hcp Hf [P6₃/mmc]
functional: optB88-vdW
density of states N(E) averaged over approximately E_F ± 0.2 eV: 0.820 states/eV per atom
Fermi-surface average of v_F: 3.903 10⁵ m/s

TiWO₅ [Amm2], +1.5% uniaxial strain along [001]
functional: GGA-PBE
density of states N(E) averaged over approximately E_F ± 0.2 eV: 0.078 states/eV per atom
strain-induced change in total energy: 1.761 meV/atom
axial stress under uniaxial loading (tensile positive): 2.762 GPa

BaFe₂P₂ [I4/mmm]
functional: GGA-PBE
density of states N(E) averaged over approximately E_F ± 0.2 eV: 0.512 states/eV per atom

Cr₃PtSeTe₃ [P3m1]
functional: revTPSS
density of states N(E) averaged over approximately E_F ± 0.2 eV: 0.527 states/eV per atom
spin polarisation in the vicinity of the Fermi level: 49.56 %
largest single-site spin moment (m_max): 3.440 μB

HfVSe4 [C2/m]
functional: GGA-PBE
density of states N(E) averaged over approximately E_F ± 0.2 eV: 0.454 states/eV per atom
spin polarisation in the vicinity of the Fermi level: 71.88 %
largest single-site spin moment (m_max): 1.548 μB

FeCoPtNi [Pmmm]
functional: r²SCAN
density of states N(E) averaged over approximately E_F ± 0.2 eV: 0.477 states/eV per atom
Fermi-surface average of v_F: 4.853 10⁵ m/s
spin polarisation in the vicinity of the Fermi level: -40.84 %
largest single-site spin moment (m_max): 3.165 μB

ordered Ta₀.₇₅Nb₀.₂₅C [Cmmm]
functional: GGA-PBE
density of states N(E) averaged over approximately E_F ± 0.2 eV: 0.340 states/eV per atom

Ag₂Hg [P6/mmm]
functional: PBE+D3(BJ)
density of states N(E) averaged over approximately E_F ± 0.2 eV: 0.299 states/eV per atom
Fermi-surface average of v_F: 12.40 10⁵ m/s